Calculated properties

[PBEsol] Nb₂MoAl₁₂ [Cm]: density of states within about 0.4 eV of the Fermi level = 0.459 states/eV per atom
[GAM] Ba₃TiAl₂O₉ [P3̄m1]: density of states within about 0.4 eV of the Fermi level = 0.759 states/eV per atom
[r2SCAN] W5S8 [C2/m]: density of states within about 0.4 eV of the Fermi level = 0.476 states/eV per atom
[PBEsol] Ti₅Al₃C [P6₃/mcm]: density of states within about 0.4 eV of the Fermi level = 0.884 states/eV per atom
[PBEsol] Sr₃RuFe₂Se₉ [P3̄m1] (remark: doubtful): density of states within about 0.4 eV of the Fermi level = 0.958 states/eV per atom, spin polarisation near the Fermi level = -13.20 %, largest spin moment on one atom = 2.455 μB
[HSE06] TiNb11 [Cmmm], -2% uniaxial strain along [100]: density of states within about 0.4 eV of the Fermi level = 1.163 states/eV per atom
[vdW-DF-cx] Sr3RuFe2O9 [P4/mmm]: density of states within about 0.4 eV of the Fermi level = 0.412 states/eV per atom, spin polarisation near the Fermi level = -14.48 %, largest spin moment on one atom = 2.830 μB
[HSE06] WNb10 [C2/m]: density of states within about 0.4 eV of the Fermi level = 1.069 states/eV per atom
[AM05] TiRu₆Si₅ [Cmmm]: density of states within about 0.4 eV of the Fermi level = 0.204 states/eV per atom
[PBEsol] V10MnCuSi4 [I-42m], at 20 GPa: density of states within about 0.4 eV of the Fermi level = 0.692 states/eV per atom
[PBEsol] FePd₅Sb [P4/mmm], -1.5% uniaxial strain along [110]: density of states within about 0.4 eV of the Fermi level = 0.541 states/eV per atom, largest spin moment on one atom = 3.408 μB, energy relative to the unstrained cell = 2.028 meV/atom, uniaxial stress, positive in tension = -2.745 GPa
[HSE06] Au₂CuAlTe₄ [Aem2], at 1.5 GPa: density of states within about 0.4 eV of the Fermi level = 0.442 states/eV per atom
[PBEsol] Ba₂ScBiNb₂O₉ [Cmmm]: density of states within about 0.4 eV of the Fermi level = 0.384 states/eV per atom
[TM] Ta3WAs4 [Cm]: density of states within about 0.4 eV of the Fermi level = 0.413 states/eV per atom
[PBEsol] ordered Ir₂Si₀.₅Ge₀.₅ [Pmn2₁]: density of states within about 0.4 eV of the Fermi level = 0.517 states/eV per atom
[r2SCAN] ordered Sc₃P₂Se₀.₅S₀.₅ [C2], on the lattice of Sc6As4SeS: density of states within about 0.4 eV of the Fermi level = 0.332 states/eV per atom
[MS-PBEl] Hf₄AlC₃ [P6₃/mmc]: density of states within about 0.4 eV of the Fermi level = 0.215 states/eV per atom
[HISS] Ti₄Ru₂NiAl₉ [P4mm], +2% uniaxial strain along [001]: density of states within about 0.4 eV of the Fermi level = 0.450 states/eV per atom, energy relative to the unstrained cell = 2.376 meV/atom, uniaxial stress, positive in tension = 2.650 GPa
[TASK] Lu3O8 [P-62m], on the lattice of U3O8: density of states within about 0.4 eV of the Fermi level = 1.636 states/eV per atom
[PBEsol] VCoSi [Pnma], +3.6% shear strain between [100] and [010]: density of states within about 0.4 eV of the Fermi level = 0.753 states/eV per atom, energy relative to the unstrained cell = 7.728 meV/atom, shear stress = 5.858 GPa
[r²SCAN+rVV10] TiHfZrTaSe₈ [Cm], at 2 GPa: density of states within about 0.4 eV of the Fermi level = 0.327 states/eV per atom
[rVV10] C18H10F2N2Se4 [P-1]: density of states within about 0.4 eV of the Fermi level = 0.109 states/eV per atom
[r²SCAN+rVV10] ordered Hf₀.₂Zr₀.₈SeTe [P3m1], +3% uniaxial strain along [1-100], other dimensions held: density of states within about 0.4 eV of the Fermi level = 0.220 states/eV per atom, energy relative to the unstrained cell = 6.894 meV/atom, uniaxial stress, positive in tension = 2.689 GPa
[PBEsol] CoRh6Pd [P4/mmm]: density of states within about 0.4 eV of the Fermi level = 1.485 states/eV per atom, shear modulus (Hill average) = 138.9 GPa, Young's modulus (Hill average) = 355.3 GPa, highest zone-centre vibration of the computed cell = 247.0 cm⁻¹, largest spin moment on one atom = 1.687 μB, Poisson's ratio (Hill average) = 0.279